Calculated properties

| crystal | space group | system | functional | remark | result |
|---|---|---|---|---|---|
| amorphous In-Ga-Zn oxide (In:Ga:Zn = 2:2:1) | - | O atom (bonded to 3 In and 1 Ga; 3.55 Å from the defect) at interstitial H (charge +1; as a hydroxyl; nearest metals Ga at 2.3 Å, Ga at 2.3 Å, Zn at 2.4 Å, Zn at 2.5 Å and In at 2.6 Å) | r2SCAN | not checked against measurements; a learned potential made the glass; includes a lasting rearrangement of the glass; without the cell's charged background, about 0.2 eV higher per unit of positive charge; with the core hole its sign may differ | initial-state O 1s binding-energy shift (relative to its element's mean in the defect-free film) 0.67 eV; initial-state O 1s binding-energy shift (relative to the same atom without the defect) -0.11 eV |
| B1-phase AlN with Zn occupying 25% and Ta occupying 12.5% of cation sites | - | zero external stress, random alloy modelled by one Al30Zn12Ta6N48 SQS | PBEsol | the same calculation in r2SCAN+rVV10 missed its lab check | energy relative to the wurtzite phase 238.8 meV per formula unit |
| LiNbO3-type lithium metatantalate | - | yttrium atom occupying a tantalum lattice site, μi = μi(pure element) for every species | rev-vdW-DF2 with HSE06 band edges | not checked against measurements | formation energy with Fermi level in mid gap 1.43 eV; most stable charge with Fermi level in mid gap -2 e |
| tBuCOOH adsorbed on diamond(100)-(2×1), with one H on each dimer atom | - | 0.99 intact molecules per nm² | RPBE-D3//r²SCAN+rVV10 | not checked against measurements | adsorption energy (negative if bound) -0.39 eV |
| hafnium zirconate (HfZrO4) | Pc | platinum atom occupying a hafnium lattice site, spin magnetic moments of 1 and 0 μB in charge states -1 and -2, respectively, metastable in charge state -1 | DD-r²SCAN | such values missed their lab check | emission width at 0 K (electron capture at charge -1) 0.58 eV |
| silanol-terminated SiO2 (α-cristobalite, (101) face) with 4.9 single ≡Si–OH sites per nm² | - | Cl atom (bonded to Ge; accepting an H bond from O; one of 2 alike) of intact adsorbed GeCl2, coverage 0.61 × 10¹⁴ cm⁻² | PBEsol ΔSCF on r²SCAN+rVV10 geometries | not checked against measurements | core-level Cl 2p3/2 binding-energy shift (relative to Cl bonded to Ge in gaseous GeCl2) -1.09 eV |
| single copper adatom on suspended monolayer NbS2 (1H polytype) without defects | - | adatom at its binding site | rev-vdW-DF2 | the same calculation in r2SCAN+rVV10 missed its lab check | distance from the sheet's mid-plane 2.66 Å |
| α-aluminum(III) oxide | - | zinc atom occupying an aluminum lattice site, charge +1, spin 1, about C3 symmetry, nucleus: O with 3 Al at 1.85 to 1.96 Å and 1 Zn at 1.93 Å, 2.71 Å from the atom with the most spin, mean of 3 alike | PBEsol on HSE06 geometries | - | isotropic ¹⁷O hyperfine coupling a -6.65 MHz; axial ¹⁷O hyperfine coupling b (A∥ = a + 2b) -12.5 MHz; quadrupole coupling eQVzz/h of ¹⁷O -4.01 MHz; net spin on the atom (in its Voronoi cell) 0.151 electrons |
| In/Lu co-substituted wurtzite AlN with cation-site fractions of 4.17% In and 4.17% Lu | - | zero external stress, random alloy modelled by one Al44In2Lu2N48 SQS, no domain walls | PBEsol | not checked against measurements | piezoelectric constant e33 1.62 C/m²; piezoelectric constant e31 -0.65 C/m²; piezoelectric constant e15 -0.34 C/m²; piezoelectric constant e31,f of a clamped film -1.20 C/m² |
| an adlayer of atomic F on Mo/Si-terminated tetragonal MoSi2(110) | - | 1.25 nm² cell | rev-vdW-DF2 | not checked against measurements | mean formation energy per adsorbate (0.8 per nm², against F2(g)) -3.72 eV; mean formation energy per adsorbate (2.4 per nm², against F2(g)) -3.69 eV; mean formation energy per adsorbate (5.6 per nm², against F2(g)) -3.63 eV; mean formation energy per adsorbate (8.0 per nm², against F2(g)) -3.58 eV; mean formation energy per adsorbate (15.2 per nm², against F2(g)) -3.26 eV |
| gas-phase dissociative ionization e⁻ + SnCl2(OMe) → SnCl2⁺ + OCH3 + 2 e⁻ | - | - | PBE0-D3(BJ)//ωB97X-D3(BJ) | not checked against measurements | thermochemical threshold energy at 0 K 11.07 eV |
| O vacancy near the amorphous HfO2/amorphous InGaZn4O7 interface | - | z = 5.4 Å into a-HfO2 (z = 0 at interface 1), bonding neighbors: 3 Hf, EF = 0 at the a-InGaZn4O7 VBM, O2 molecules as chemical potential reference | HSE06 | one site in one model; the defect moves or rebonds away from this site; not converged with the cell's size; a lower structure may be missing; not checked against measurements | formation energy (charge +2) -2.34 eV |
| otherwise H-saturated Si(110) surface | - | band of the Si-H stretch of SiH bonded to Ge and two Si (one mode per cell) at the reacting site before the step SiH4(g) → SiH3* + H* (at two bonded surface atoms (bare Ge and bare Ge)), in-plane cell area of 1.3 nm² | PBEsol | not checked against measurements | infrared intensity (per cell, field normal to the surface) 8.6 km/mol |
| gas-phase dissociative electron attachment e⁻ + SiH3(SMe) → SiH3⁻ + SMe | - | - | B2GP-PLYP-D3(BJ)//ωB97X-D3(BJ) | not checked against measurements | thermochemical threshold energy at 0 K 2.28 eV |
| substitutional fluorine impurity (F_O) in amorphous In-Ga-Zn-O of composition In:Ga:Zn = 5:1:6 | - | O site, first coordination shell in the undefected structure: 2 Zn (1.90, 1.93 Å) + 1 In (2.09 Å) | r2SCAN | a learned potential made the glass; not checked against measurements; one site in one model; in a larger cell the conduction band may take its electrons; the ion has left its site, so it's more like an interstitial near a neutral vacancy; includes a lasting rearrangement of the glass | transition level below conduction band (+1/-1) -1.15 eV |
| Pt(CH2CHCH2)(CH2CHCH)* decomposition to Pt(CH2CHCH2)* + CH2CHCH* on an Si-terminated PtSi(011) slab with axes labelled so that b < a < c | - | - | harmonic transition-state theory on optB88-vdW//rev-vdW-DF2 | the same calculation in rev-vdW-DF2 missed its lab check on barriers; the barrier may be far too high, as the path may not begin at the reactant's lowest pose; DFT didn't follow the whole path | log10 of the forward rate constant in s⁻¹ (200 °C) 4.6; log10 of the forward rate constant in s⁻¹ (300 °C) 6.1; log10 of the forward rate constant in s⁻¹ (400 °C) 7.1; log10 of the backward rate constant in s⁻¹ (300 °C, per site at unit coverages) 3.0 |
| bare Ru(0001) | - | RuO4 adsorbed on a full inhibitor layer of 1,2,4-triazole (bound by triazole → C2H3N3*; 3.8 per nm²), 1.57 nm² cell | transition-state theory on rev-vdW-DF2//r²SCAN+rVV10 | not checked against measurements; with estimated vibrations | Arrhenius activation energy of molecular desorption (250 °C) 2.19 eV; log10 of the rate constant of molecular desorption in s⁻¹ (150 °C) -8.9; log10 of the rate constant of molecular desorption in s⁻¹ (250 °C) -3.9; log10 of the rate constant of molecular desorption in s⁻¹ (350 °C) -0.5 |
| aqueous cleavage of the B-O bond of B(OH)2-OSi(OH)3 (a cluster model of borosilicate glass) by water (helped by F⁻) | - | explicit solvation by 3 further H2O, 1 mol dm⁻³ etchant, by an associative mechanism | ωB97M-V/SMD//B3LYP-D4 | this method missed its lab check | gas-phase electronic part of the Gibbs energy barrier at 25 °C -97.5 kJ/mol; continuum solvation part of the Gibbs energy barrier at 25 °C 62.5 kJ/mol; zero-point part of the Gibbs energy barrier at 25 °C 10.3 kJ/mol; thermal enthalpy part of the Gibbs energy barrier at 25 °C -8.4 kJ/mol; entropic (-TΔS) part of the Gibbs energy barrier at 25 °C 74.3 kJ/mol |
| aluminium (Al) | - | gold substitutional | RPBE | the same calculation in PBEsol missed its lab check | isotropic principal value of the elastic dipole (positive if it expands the crystal) 0.0 eV |
| single Ir atom on freestanding monolayer h-BN with a divacancy | - | as adsorbed, periodic sheet model with 70 atoms | r²SCAN+rVV10 | - | highest filled level relative to the vacuum (on the atom's side) -5.04 eV; lowest empty level relative to the vacuum (on the atom's side) -4.08 eV |
| w-Al0.67Sc0.33N:Ga with Ga at 50% of cation sites | - | zero external stress, random alloy modelled by one Ga24Sc16Al8N48 SQS | r2SCAN | - | static permittivity perpendicular to c (at fixed strain) 10.39; static permittivity along c (at fixed strain) 13.02 |
| solid C2H8Br2Si2 (SMILES Br[SiH2]CC[SiH2]Br) | - | molecular crystal, space group Pbca, 4 formula units per primitive cell | r²SCAN+rVV10//rev-vdW-DF2 | the same calculation in rev-vdW-DF2 missed its lab check on differences between like compounds; melting and decomposition are ignored | log10 of the vapor pressure in Pa (-25 °C) -0.6; log10 of the vapor pressure in Pa (25 °C) 2.2; log10 of the vapor pressure in Pa (75 °C) 4.1; sublimation temperature at a vapor pressure of 1 Torr 297 K |
| Ni(CH2CHCH2)2 adsorbate on the Al/Ni-terminated NiAl(110) facet | - | - | detailed balance with unit sticking on r²SCAN+rVV10//rev-vdW-DF2 | the same calculation in rev-vdW-DF2 missed its lab check on binding energies | log10 of the desorption rate constant in s⁻¹ (200 °C) 6.4; log10 of the desorption rate constant in s⁻¹ (300 °C) 8.3; log10 of the desorption rate constant in s⁻¹ (400 °C) 9.7 |
| gas-phase reaction SiMeCl3 + HF → SiFCl3 + CH4 | - | - | PBE0-D3(BJ) | - | reaction enthalpy at 298 K -110.2 kJ/mol; reaction entropy at 298 K and 1 bar -5 J/(mol K) |
| amorphous InGaZnO4 | - | O atom (neighbours Zn at 1.94 Å (which has 4 O), Zn at 1.95 Å (4 O), In at 2.11 Å (5 O), Zn at 2.33 Å (5 O)), defect-free, quenched sample 1 | r2SCAN | not checked against measurements; a learned potential made the glass | initial-state O 1s binding-energy shift (relative to its element's mean in the defect-free film) 0.21 eV |
| Rh2Si | Pnma | Rh excess of 0.2 at.% | RPBE + transition-state theory with r²SCAN vibrations | the same calculation in r2SCAN missed its lab check on diffusion in compounds; a lower path may exist | Arrhenius activation energy at 300 °C of the net-transport (not tracer) diffusivity of Rh (along c) 3.17 eV; log10 of the net-transport (not tracer) diffusivity of Rh in cm²/s at 100 °C (along c) -42.4; log10 of the net-transport (not tracer) diffusivity of Rh in cm²/s at 300 °C (along c) -27.4; log10 of the net-transport (not tracer) diffusivity of Rh in cm²/s at 400 °C (along c) -23.3 |
| CaNi4Sn2 | I4/mcm | at the r2SCAN equilibrium geometry | r2SCAN | - | ballistic conductance per area (across the (001) plane) 0.579 ×10¹⁵ S/m²; ballistic conductance per area (across the (100) plane) 0.379 ×10¹⁵ S/m²; ballistic conductance per area (across the (110) plane) 0.369 ×10¹⁵ S/m²; ballistic conductance per area (across the (101) plane) 0.519 ×10¹⁵ S/m²; ballistic conductance per area (across the (111) plane) 0.472 ×10¹⁵ S/m² |
| isolated slab with 6 metal-atom layers built from bulk antipolar Pbca ZrO2 in the (010) orientation | - | hkl in the 10.1 × 5.3 × 5.1 Å cell setting, 2 H2O/51 Å² adsorbed on each face | r²SCAN+rVV10 | not checked against measurements | mean bond length of O bound to 2 cations (at the surface) 1.99 Å; mean Bader charge of O bound to 2 cations (at the surface) -1.27 e; mean bond length of O bound to 3 cations (at the surface) 2.12 Å; mean Bader charge of O bound to 3 cations (at the surface) -1.34 e; mean bond length of OH bound to 2 cations (at the surface) 2.19 Å; mean Bader charge of OH bound to 2 cations (at the surface) -0.68 e |
| 4-atom Pt cluster on bare β-Mo2N(001) | - | most stable three-dimensional or standing geometry | PBEsol | - | shortest Pt-Pt distance within the cluster 2.53 Å; shortest distance to a surface N atom 2.03 Å; net Bader charge on the cluster -1.21 e; net Hirshfeld spin moment on the cluster 0.0 μB; adhesion energy against the free cluster frozen in this shape (positive if bound) 11.16 eV |
| acac* → CH3C(O)CHC(CH2)O* + H* on the Ni(111) surface | - | acac: acetylacetonate | optB88-vdW//rev-vdW-DF2 | not checked against measurements | reaction energy (each species adsorbed separately) 0.00 eV |
| the gas-phase dissociative electron attachment e⁻ + ZnEt(nBu) → ZnEt⁻ + nBu | - | - | PBE0-D3(BJ)//ωB97X-D3(BJ) | not checked against measurements | thermochemical threshold energy at 0 K 2.02 eV |
| freestanding HfO2 membrane with (011) faces and 8 cation layers, derived from the polar oIII polymorph (Pca2_1) | - | polar axis [001], HCl-covered surfaces (3 HCl/37 Å² each) | r²SCAN on r²SCAN+rVV10 geometries | not checked against measurements; it may have no barrier to the lower form; sensitive to the arrangement of H; only metastable | vacuum level at the polarization's positive face minus that at its negative face -0.58 eV |